DFT results

Mg₃N₂ [Ia3̄], H interstitial by hybrid DFT (HSE06) => charge-state transition level (+1/-1) referenced to the VBM 2.54 eV, charge-state transition level (+1/-1) under the CBM 0.21 eV
BiSbSe₃ [Pnma], (103) surface plane, Se (out of BiSbSe) termination above Sb, Se, Bi, Se and Se, from the bulk band edges by r2SCAN+rVV10 => ionisation energy 5.41 eV
TbRu₂Ge₂ [I4/mmm], (101) surface plane, half a plane of Tb termination above Ru by DFT (r2SCAN) => vacuum work function 3.78 eV
La₄Rh₃ [I4̄3d], dilute In solute by DFT (r2SCAN) (remark: it replaces Rh) => heat of solution ΔH_sol at the solubility limit 0.73 eV, relaxation volume ΔV_rel 15.7 Å³ per solute atom
LiNbCl₆ [R3̄], vacant Li site by r2SCAN+rVV10 with HSE06 band edges (remark: The perfect crystal gains by a distortion that a defect or a carrier set off in another calculation, so it is probably unstable at 0 K, and these numbers are for the undistorted form) => charge-state transition level (+1/0) referenced to the VBM 0.72 eV, charge-state transition level (+1/0) under the CBM 2.41 eV, charge-state transition level (0/-1) referenced to the VBM 0.92 eV, charge-state transition level (0/-1) under the CBM 2.21 eV
HfSiO₄ [I4₁/amd], B–N defect pair (B_Si–N_O) by hybrid DFT (HSE06) (remark: B_Si–N_O(+4) has rearranged away from the named sites) => charge-state transition level (+4/+3) referenced to the VBM 1.11 eV, charge-state transition level (+4/+3) under the CBM 6.13 eV
w-AlN, B–H defect pair (B_Al–Hᵢ) by hybrid DFT (HSE06) => complex binding energy for (B_Al–Hᵢ)⁺¹ from B_Al⁰ + Hᵢ⁺¹ (positive means attraction) 1.52 eV, complex binding energy for (B_Al–Hᵢ)⁻¹ from B_Al⁰ + Hᵢ⁻¹ (positive means attraction) 0.12 eV
C7H5CaNO5 [P21/c] by r2SCAN+rVV10 => energy of exfoliation 24.7 meV Å⁻², energy of exfoliation 25 meV per atom, exfoliation energy E_exf with the layer frozen at its bulk geometry 33.9 meV Å⁻², single-layer ionisation potential 7.11 eV, 1L electron affinity 3.36 eV
BaMo₀.₂₅Sn₀.₇₅O₃ [Pm3̄m], random alloy by r2SCAN+U => average sphere-integrated spin moment magnitude per Mo atom 1.09 μB
ordered Hf₀.₅Zr₀.₅O₂ [Pc], La–Ti defect pair (La_Hf–Ti_Hf), long-range-ordered alloy by DFT (r2SCAN) => complex binding energy for (La_Hf–Ti_Hf)⁰ from La_Hf⁰ + Ti_Hf⁰ (positive means attraction) 0.30 eV, complex binding energy for (La_Hf–Ti_Hf)⁻¹ from La_Hf⁻¹ + Ti_Hf⁰ (positive means attraction) 0.24 eV, complex binding energy for (La_Hf–Ti_Hf)⁻² from La_Hf⁻¹ + Ti_Hf⁻¹ (positive means attraction) -0.03 eV, complex binding energy for (La_Hf–Ti_Hf)⁻³ from La_Hf⁻¹ + Ti_Hf⁻² (positive means attraction) -0.14 eV
NbRhGe [F4̄3m], vacant Nb site by hybrid DFT (HSE06) => charge-state transition level (+1/-1) referenced to the VBM 0.92 eV, charge-state transition level (+1/-1) under the CBM 0.42 eV, charge-state transition level (-1/-2) referenced to the VBM 0.95 eV, charge-state transition level (-1/-2) under the CBM 0.39 eV, charge-state transition level (-2/-3) referenced to the VBM 1.13 eV, charge-state transition level (-2/-3) under the CBM 0.22 eV
alpha-quartz SiO₂, As–N defect pair (As_Si–N_O) by DFT (r2SCAN) (remark: the host may rearrange around As_Si–N_O(-2)) => metastable charge-state transition level (-1/-2) referenced to the VBM 4.80 eV
YSe₂Cl₂ [C2/m] by hybrid DFT (HSE06) => calculated 1L band gap 2.07 eV
Ca₅MgTe₆ [C2/m], vacant Te site, 4i site at (0.26, 0, 0.74) by r2SCAN+rVV10 with HSE06 band edges (remark: further charges may be stable) => charge-state transition level (+2/+1) referenced to the VBM 1.26 eV, charge-state transition level (+2/+1) under the CBM 1.12 eV, charge-state transition level (+1/0) referenced to the VBM 1.72 eV, charge-state transition level (+1/0) under the CBM 0.65 eV
Ba₄In₂Te₂S₅ [P4/mbm] by r2SCAN+rVV10 => heat of formation -1.80 eV atom⁻¹
Zn0.625Mg0.375Al2O4 [Fd-3m], random alloy by DFT (r2SCAN) => heat of formation -3.03 eV atom⁻¹